Simulation summary

With HSE06, we obtain for AgTaWO6 [R3] a calculated smallest direct gap of 3.38 eV, a calculated fundamental gap including spin–orbit effects of 3.18 eV, a volumetric mass density of 8.11 g/cm³ and an energy relative to competing phases of 38 meV atom⁻¹.
With r2SCAN, we obtain for L12 Cu<sub>3</sub>Al [Pm-3m] a volume of 12.1 Å³ per atom.